First-principles data

Q: What does DFT (PBEsol) give for the (100) surface of V2AgO6 in P-1 (3.5 Å film) (remark: doubtful)?
A: The magnetization M is 0.06 μ_B/atom.

Q: What does r2SCAN+D3(BJ) give for W substituting for Nb (site 2 of 2) in orthorhombic tantalum niobium nitride (TaNb<sub>2</sub>N<sub>3</sub>) in Imm2 (site fraction 1/8)?
A: The density of states within about 0.4 eV of the Fermi energy is 0.098 states/eV per atom.

Task: estimate the r2SCAN meta-GGA result for a (10-11) slab of anti-CdCl2-type Y<sub>2</sub>C (film thickness 6.1 Å).
Answer: density of states within about 0.2 eV of the Fermi energy 1.226 states/eV per atom

Task: estimate the DFT (PBEsol) result for neutral antisite Zr on the Ti sublattice in tetragonal TiZrGe<sub>2</sub>Te<sub>2</sub> in P4mm (24-atom supercell).
Answer: calculated HOMO-LUMO energy gap ΔE<sub>HL</sub> 0.000 eV

Task: estimate the DFT (PBEsol) result for CaYPt2 in P4/mmm.
Answer: density of states within about 0.4 eV of the Fermi energy 0.418 states/eV per atom

Task: estimate the PET-OMat-S (machine-learned potential) result for monoclinic niobium tungsten oxide (NbWO<sub>5</sub>) in C2/c.
Answer: average volume per atom 12.9 Å³/atom

Q: What does MACE-MPA-0 (machine-learned potential) give for orthorhombic intermetallic Co<sub>7</sub>Rh in Imm2?
A: The average volume per atom is 11.4 Å³/atom.

Q: What does HSE06 hybrid DFT give for Ta substituting for Zr in cubic intermetallic ZrCrNi<sub>4</sub> in F-43m (site fraction 1/4) (remark: not the ground state)?
A: The density of states within about 0.4 eV of the Fermi energy is 0.461 states/eV per atom, the spin polarization near the Fermi level is -11.45 %, the total magnetic moment per cell is 24.87 μ_B and the largest local spin magnetic moment μ<sub>spin</sub> is 3.851 μ_B.

Task: estimate the r2SCAN meta-GGA result for tetragonal intermetallic CrCuAl in P4/nmm.
Answer: density of states within about 0.2 eV of the Fermi energy 0.349 states/eV per atom

Q: What does rev-vdW-DF2 give for As substituting for Se (site 1 of 5) in Pt4SSe5Te2 in P3m1 (1 in 15)?
A: The density of states within about 0.4 eV of the Fermi energy is 0.290 states/eV per atom.

Q: What does r2SCAN+rVV10 give for neutral antisite Ca on the I sublattice (site 1 of 2) in rhombohedral calcium mercury iodide (Ca<sub>2</sub>HgI<sub>4</sub>) in R-3m (28-atom supercell) (remark: doubtful)?
A: The total magnetic moment per cell is 0.333 μ_B and the largest local spin magnetic moment μ<sub>spin</sub> is 0.058 μ_B.

Task: estimate the SevenNet-l3i5 (machine-learned potential) result for a (110) slab of tetragonal intermetallic Sc<sub>4</sub>PdIn<sub>3</sub> in P4/mmm (film thickness 7.0 Å).
Answer: surface formation energy 0.80 J/m^2

Q: What does r2SCAN+D3(BJ)-ATM give for the (100) surface of AgCuS in Pnma (4.0 Å film)?
A: The surface formation energy is 0.83 J/m^2.

Task: estimate the r2SCAN+rVV10 result for tetragonal intermetallic NiCu<sub>2</sub>Al<sub>3</sub> in P4/mmm.
Answer: average volume per atom 12.4 Å³/atom

Q: What does DFT (PBEsol) give for a (110) slab of cubic intermetallic PdCuZnAl in F-43m (film thickness 8.4 Å)?
A: The surface formation energy is 1.41 J/m^2.

Task: estimate the HSE06 hybrid DFT result for a (110) slab of intermetallic Ir<sub>4</sub>Zn<sub>5</sub> (~11 Å slab cut parallel to the {100} planes of the cubic parent structure).
Answer: calculated electronic band gap 0.00 eV